{"compound": "antipolar o-Hf0.5Zr0.5O2 (201) film (Pbca, freestanding, 3 cation layers thick)", "system": "10.0 x 5.2 x 5.1 Å reference cell for hkl, interleaved Hf and Zr planes, uncovered surfaces", "method": "r²SCAN+rVV10", "remark": "not checked against measurements; the film left that phase as it relaxed, and what it became depends on the search", "excess stress per surface in the direction of the 5.24 Å cell edge (positive values tensile) [N/m]": -1.25, "excess stress per surface transverse to the 5.24 Å cell edge (positive values tensile) [N/m]": 6.33, "unsigned excess shear stress τ per film face along the cell's 5.24 Å side [N/m]": 0.59}